Within RPBE on r2SCAN geometries, Ge dissolved in cubic platinum dialuminide (PtAl$_2$) (space group Fm$\bar{3}$m, No. 225) (rich limits set by the pure elements or spontaneous vacancies, ignoring other compounds) (remark: the same calculation in r2SCAN missed its lab check) is found to have an equilibrium activation energy of diffusion by Al vacancies, from its most stable site (Pt-rich) of 1.73 eV and an equilibrium activation energy of diffusion by Al vacancies, from its most stable site (Al-rich) of 4.40 eV.

Dissolved K in OsAl (space group Pm-3m) (rich limits set by the pure elements or spontaneous vacancies, ignoring other compounds) was studied in optB86b-vdW on r2SCAN geometries (remark: the same calculation in r2SCAN missed its lab check), where its equilibrium activation energy of diffusion by Al vacancies, from its most stable site (Os-rich) equals 6.62 eV and its equilibrium activation energy of diffusion by Al vacancies, from its most stable site (Al-rich) equals 8.83 eV.